DFT results

wurtzite GaN, Tc incorporated on the Ga sublattice, charge +2, spin 1, about C3v symmetry, nucleus: Ga with 4 N at 1.94 to 1.95 Å, 5.24 Å from the atom with the most spin / HSE06 (remark: the isotropic part lacks core polarization) / A_iso(⁶⁹Ga) -1.08 MHz / axial hyperfine coupling constant b of ⁶⁹Ga (with A∥ = a + 2b) 0.14 MHz